{"compound": "tetragonal Li2CaPaS4", "space_group": "I-4m2, no. 119", "method": "r²SCAN", "energy of formation [eV per atom]": -1.88}